r2SCAN meta-GGA gives Ba₂HfO₄ (space group I4/mmm, No. 139) a crystallographic density Dx of 7.34 g/cm3, a decomposition energy ΔEd (compound minus competing phases) of -10 meV per atom and a crystal binding energy relative to isolated atoms of 6.54 eV/atom.